Calculated properties

At the PBEsol level, a 2D form of ordered Sn₀.₂Ge₀.₈S₁.₄Se₀.₆ shows an energy of mixing from Sn5S7Se3 and Ge5S7Se3 as such sheets of 10.56 meV/atom.